Computed values

* carborundum in P63mc, No. 186, 6H polytype, in shear on (10-10) along [-12-10], other stresses relaxed: r²SCAN minimum Si–C distance at maximum stress among atoms that are neighbors in the unstrained crystal 1.81 Å, length of the longest original Si–C bond at the stress maximum 1.99 Å
* bare (111) surface of cubic bixbyite Y2O3, S atom (in C2H5S; bonded to C, and to 3 Y of the surface) of reacted EtSH (split into C2H5S (on Y) and H (on O)), coverage 0.52 per nm²: PBEsol ΔSCF on r²SCAN+rVV10 geometries (remark: not checked against measurements; other products may be lower) ΔBE(S 2p3/2) vs. S bonded to H and C in EtSH(g) -2.79 eV
* TiN(111) surface with a complete O layer in place of the next N layer and H on a third of the O atoms, band of the antisymmetric Ti-O stretch of OH bonded to three Ti (2 modes per cell) at the reacting site before the step O-H* + SiMe3(NMe2) → O-SiMe3* + HNMe2, 0.9 nm² cell: rev-vdW-DF2 (remark: an idealized termination) mean length of the bonds involved in the stretch 2.133 Å
* Si in P63/mmc, hexagonal-diamond structure, in shear on (0001) along [1-100], other stresses relaxed: r²SCAN lowest vibrational frequency of a small supercell strained 24.5% in shear (rigid translations removed, imaginary shown as negative) 1.95 THz
* originally adsorbate-free NiSi(010) (space group setting Pnma, shortest cell edge b) after an uptake of 0.9 O atoms/nm², reaction O(g) → O(surface), 1.13 nm² cell: rev-vdW-DF2//r²SCAN+rVV10 (remark: not checked against measurements; a rebuilt layer, which a real surface needn't reach; the starting surface has a lower form) ΔEr averaged over coverage from 0 to this value -6.61 eV
* dissociation of adsorbed Nb(CH3)3Cl2 into adsorbed Nb(CH3)3Cl and Cl on the I-covered, Si-terminated NbSi2(10-12) surface (5.2 I nm⁻²), 1.53 nm² cell: harmonic transition-state theory on RPBE//rev-vdW-DF2 (remark: the surface itself rearranges; the layer rearranges into a higher form than its reference, and a lower one may exist; may be too fast, as any rise to the separated fragments isn't counted; the reactant is unbound in this method, so this means little) log10 of the forward rate constant in s⁻¹ at 200 °C -32.6, log10 of the forward rate constant in s⁻¹ at 300 °C -25.6, log10 of the forward rate constant in s⁻¹ at 400 °C -20.8
* Σ3 (111) symmetric tilt grain boundary about the [1-10] axis in CsCl-type NiAl, with Mg substituting for Ni, 1.76 solute atoms per nm²: RPBE (remark: not checked against measurements) segregation energy relative to the equivalent site in bulk NiAl (negative if bound), most stable site -0.33 eV
* interstitial B in amorphous Ru50Zr50, relaxed from the largest voids, mean over sites: r²SCAN (remark: a learned potential made the glass) Bader charge of B at the saddle point of the lowest-barrier hop -0.79 e, atoms-in-molecules (AIM) volume of B at the saddle of the easiest diffusion jump 11.5 Å^3, magnetic moment of B at the saddle point of the jump with the lowest migration barrier 0 μB, distance between B and the closest neighboring atom at the saddle point of the lowest-barrier jump 2.02 Å
* alpha-quartz germanium oxide, silicon replacing germanium, charge 0, C2 symmetry, local vibrational mode: the 4th highest of 10, mostly of atoms other than the defect's Si: r²SCAN (remark: its lab check passed, but had no case like this; may lie within the host's longitudinal optical band) harmonic frequency 1012 1/cm
* reaction of AlH(CH3)(NH2) with NH3 to form AlH(NH2)2 and CH4 in the gas phase: PBE0-D3(BJ)//ωB97X-D3(BJ) ΔrH(298 K) -86.4 kJ/mol
* amorphous In-Ga-O with In:Ga = 1:5, O atom (bonded to 3 Ga; 3.61 Å from the defect) at an O vacancy (charge 0; the missing O was bonded to 1 In and 2 Ga; nearest metals In at 1.8 Å, Ga at 1.8 Å, Ga at 3.0 Å, Ga at 3.1 Å and Ga at 3.5 Å): r²SCAN (remark: such values missed their lab check; a learned potential made the glass) ¹⁷O NMR quadrupolar coupling parameter C_Q 5.49 MHz, asymmetry ηQ of the quadrupole coupling tensor 0.50
* amorphous indium gallium zinc oxide with an atomic ratio of In:Ga:Zn = 2:3:1, O atom (bonded to 1 In and 2 Ga; 2.69 Å from the defect) at interstitial H (charge -1; as H on metal; nearest metals Ga at 1.6 Å, In at 1.9 Å, Ga at 2.9 Å, In at 3.3 Å and Ga at 3.4 Å): LAK on r²SCAN geometries (remark: such values missed their lab check; a learned potential made the glass; usually not the lowest form at this charge; includes a lasting rearrangement of the glass) ¹⁷O NMR quadrupolar coupling parameter C_Q 5.14 MHz
* amorphous indium gallium zinc oxide with an atomic ratio of In:Ga:Zn = 1:3:6, O atom (bonded to 1 In, 1 Ga and 1 Zn; 3.04 Å from the defect) at an O vacancy (charge 0; the missing O was bonded to 1 In, 1 Ga and 2 Zn; nearest metals In at 1.6 Å, Ga at 1.9 Å, Zn at 2.1 Å, Zn at 2.1 Å and Zn at 3.5 Å): r²SCAN (remark: not checked against measurements; a learned potential made the glass; with the core hole its sign may differ) initial-state O 1s core-level shift (CLS) from the mean O binding energy in the defect-free film 0.07 eV, change in the atom's initial-state O 1s binding energy on introducing the defect 0.15 eV
* polar orthorhombic hafnium dioxide in Pca21, No. 29, pair made of tantalum replacing hafnium and scandium replacing hafnium, charge +1, spin 1/2, about C1 symmetry, nucleus: Sc with 7 O at 2.10 to 2.30 Å, part of the defect, 2.15 Å from the atom with the most spin: HSE (remark: transition-metal guests' couplings missed their lab check; the electron may be partly the host's own) isotropic ⁴⁵Sc hyperfine coupling constant A_iso -15.1 MHz, anisotropic hyperfine constant b of ⁴⁵Sc (A∥ = a + 2b) -0.34 MHz
* chlorine-doped CdTe (F-43m) with a dopant concentration of 4.5×10²⁰ atoms/cm³ (3.12% of the tellurium replaced), periodic array of neutral dopants, at the undoped r2SCAN+rVV10 lattice, no spin-orbit coupling: TASK on r²SCAN geometries (remark: the same calculation in HSE06 missed its lab check; the sampled k-points may miss some valleys) optical (conductivity) effective mass of electrons 0.408 mₑ, unscreened plasma frequency 1.24 eV
* copper in Fm-3m, No. 225, random distribution of F on the Cu sublattice, 2.9 per 100 lattice sites: GGA-PBEsol (remark: many defects may have changed form on relaxing) typical nearest-neighbor distance d(F–F) 3.99 Å, typical nearest-neighbor distance from F to Cu 2.24 Å, typical nearest-neighbor distance d(Cu–Cu) 2.50 Å
* layered hexagonal AlN co-doped with 16.7 cat% Zn and 16.7 cat% Hf, held flat, clamped to the wurtzite phase's (0001) plane at -1% biaxial strain, one quasi-random Al32Zn8Hf8N48 cell: r²SCAN+rVV10 average effective coordination number of N 3.3, average length of bonds to N 1.855 Å
* tetragonal P4mm PbTiO3(001) ferroelectric capacitor with Cr(001) electrodes under short-circuit boundary conditions, 16 cation planes thick, ending in TiO2 below and PbO above, bcc Cr strained to fit the film, abrupt single-domain model, polarized away from the top interface, planes counted from the interface that the polarization points away from: r²SCAN+rVV10 (remark: not checked against measurements) out-of-plane polar shift between the cation and anion sublattices at cation layer 13 0.39 Å, out-of-plane polar shift between the cation and anion sublattices at cation layer 14 0.27 Å, out-of-plane polar shift between the cation and anion sublattices at cation layer 15 0.35 Å, out-of-plane polar shift between the cation and anion sublattices at cation layer 16 0.18 Å
* cubic indium sesquioxide, pair made of an oxygen self-interstitial and an oxygen self-interstitial, charge -2, C1 symmetry, local vibrational mode: the 5th highest of 5: r²SCAN (remark: its lab check passed, but had no case like this; may lie within the host's longitudinal optical band) Δω_harm (¹⁶O → ¹⁸O at both defect O atoms) -3.9 1/cm
* hydroxylated (101) face of α-cristobalite SiO2 with 4.9 OH nm⁻² present as single silanols, band of the antisymmetric C-H stretch of CH3 bonded to Si (6 modes per cell) at the reacting site before the step O-SiMe3* + BCl3 → O-BCl2* + SiMe3Cl (earlier: SiMe3(NMe2) binds at O-H and loses NMe2 as HNMe2), 1.6 nm² cell: r²SCAN+rVV10 (remark: not checked against measurements) infrared band strength per cell for out-of-plane polarisation 17 km/mol
* gas-phase dissociative electron attachment e⁻ + V(NHMe)4 → V(NHMe)3⁻ + NHMe: ωB97M-V//ωB97X-D3(BJ) (remark: not checked against measurements) 0 K thermochemical threshold energy 2.57 eV
* theta-Al2O3 in C2/m, Hf on Al's site next to Hf on Al's site, in its lowest form at each charge: HSE (remark: not checked against measurements) hydrostatic strain-induced shift in formation energy for charge state q = 0 at ΔV/V = -1.5% 403 meV, hydrostatic strain-induced shift in formation energy for charge state q = 0 at ΔV/V = +1.5% -400 meV, ΔE_form (-2% biaxial strain, (001) plane, q = 0) 846 meV, ΔE_form (+2% biaxial strain, (001) plane, q = 0) -882 meV, formation energy change ΔE_form of the defect in charge state 0 (uniaxial stress ∥ [100], -1% strain) 48 meV, formation energy change ΔE_form of the defect in charge state 0 (uniaxial stress ∥ [100], +1% strain) -52 meV
* TiTaN2 in I41/amd, F trapped at a vacancy of Ta, F next to 6 N and 2 Ta and 1 Ti, one Ti atom moved from its own site to a site of Ta, including the vacancy's formation, F taken from F2 gas, removed Ta referred to the pure element: RPBE on rescaled r²SCAN geometries (remark: not checked against measurements; the real crystal is probably full of vacancies, unlike this ideal one) solution energy without ZPE correction -0.07 eV, zero-point-corrected dissolution energy (zero-point term from r²SCAN) -0.02 eV
* the reaction Co(iPr-amd)2* → Co(CH3CH(CH3)NC(CH2)NCH(CH3)CH3)(iPr-amd)* + H* on Si-terminated CoSi2(111) precovered with 2.0 N(CH3)2 per nm², 1.49 nm² cell, iPr-amd: N,N'-diisopropylacetamidinate: r²SCAN+rVV10//rev-vdW-DF2 (remark: the same calculation in rev-vdW-DF2 missed its lab check on clean surfaces' barriers; the clean surface was searched harder than the layer; may be bound too weakly, as this method favours another spin; it binds differently on the clean surface) ΔEa,app (covered − clean), with gas-phase reference states 1.95 eV
* antiparallel bilayer PtS2 sliding from AbC AcB to AbC BaC stacking, under a vertical pressure of 2 GPa, sites lettered from the bottom, anions in capitals: optB86b-vdW (remark: not checked against measurements) maximum lateral force per unit area during interlayer sliding 952 MPa
* β-Si3N4(0001) with 6.0 × 10^14 cm⁻² NH2 and 6.0 × 10^14 cm⁻² NH, etch step (*N)2(*NH)Si(NH2) + HBr(g) → (*N)2(*NH)SiBr + NH3(g) (HBr replacing NH2), 1.50 nm² cell: r²SCAN+rVV10 (remark: not checked against measurements; a proton is already shared or passed in the adsorbed state) reactant adsorption energy before reaction (negative means binding) -1.19 eV
* solid Cr(C6H7N)(CO)3 (C6H7N has SMILES Nc1ccccc1), molecular crystal, space group P-1, 2 formula units per primitive cell: rev-vdW-DF2 mean Cr–C bond distance 2.109 Å, nearest O–H distance between neighboring molecules 2.10 Å, nearest C–C distance between neighbouring molecules 3.17 Å, nearest C–H distance between neighboring molecules 2.71 Å, nearest Cr–C distance between neighboring molecules 4.38 Å
* SnSSe on ZrS2 with the Se plane at the interface (Se-Sn-S upward), sliding from AbC AcB to AbC BaC stacking, sites lettered from the bottom, anions in capitals, strained to a common lattice: LDA (remark: not checked against measurements; the LDA lacks long-range dispersion) interlayer binding energy density in AbC AcB stacking 12.59 meV/Å^2
* SiO2 on Si3N4, N atom (bonded to 2 Si at 1.62 to 1.65 Å with an angle of 135°; 3.4 Å from the defect's centre; 2.6 Å into the amorphous Si3N4 from the interface) at a Si dangling bond (backed by two N and one O) with As in place of the Si (charge -1; spin moment 1 μB; 0.1 Å into the amorphous Si3N4 from the interface) in a stack: HSE06 ΔSCF (remark: atoms' shifts narrowly missed their lab check; one small model of the interface; the mean of any spin-split line) N 1s binding energy shift relative to the average inside the defect-free amorphous Si3N4 -2.35 eV
* zirconium boride in P6/mmm, No. 191, beryllium interstitial: optB86b-vdW on r²SCAN geometries (remark: not checked against measurements; may not be converged with the cell's size; it pushes an atom of B off its site) solution energy of Be relative to bulk Be 5.67 eV
* niobium trialuminide in I4/mmm, No. 139, vacancy-assisted iridium migration, on Al's site, paired with a vacancy of Al: r²SCAN Bader charge of Ir in the lowest-energy configuration -3.61 e, m_Ir, lowest-energy state 0 μB, defect relaxation volume in the ground state -2.0 Å^3, minimum Ir-Al distance in the ground state 2.63 Å, minimum Ir-Nb distance in the ground state 2.86 Å
* antipolar orthorhombic (Pbca) HfO2 with Al on 3.12% of the cation sites and V on 3.12% of the cation sites, stress-free, one quasi-random Hf30AlVO64 cell: r²SCAN (remark: not checked against measurements) shortest edge length of the pseudo-cubic unit cell 4.988 Å, intermediate pseudocubic lattice constant 5.047 Å, longest edge of the pseudocubic cell 5.203 Å